Within LAK ΔSCF on r²SCAN geometries, the metal atom (of those within 4 Å) whose 1s level changes most at an O vacancy (charge +2) in a-InGaZnO4 (cooling rate 270 K/ps) (remark: not checked against measurements; a learned potential made the glass; most sites include a lasting rearrangement of the glass) is found to have a Ga 2p ΔBE spread (1σ over the 8 selected sites that are Ga) of 0.32 eV and a Zn 2p ΔBE spread (1σ over the 11 selected sites that are Zn) of 0.36 eV.
A C atom (in a molecule with no bond to the surface; bonded to 2 C and Si) of intact adsorbed SiPh(OMe)3 on amorphous SiO2 with 4.1 Si-CH3 per nm² (coverage 0.69 per nm²) was studied in r²SCAN on r²SCAN+rVV10 geometries (remark: one small patch, and a learned potential made the glass), where its atoms-in-molecules (AIM) charge on C in the ground state equals -0.66 e, its q_Bader(C) with the core hole (hole charge included) equals -1.50 e and its increase in the adsorbate's Bader electron population with the core hole (an overestimate of the charge transfer) equals 0.06.